Calculated properties

RP-structured Ba2HfO4, stress-free, space group I4/mmm, the ideal Ruddlesden-Popper cell's axes a ≤ b; r2SCAN+rVV10; unit-cell edge length a: 4.152 angstrom; cell parameter along the b axis: 4.152 angstrom; lattice parameter c: 13.435 angstrom; V/Z: 115.82 Å^3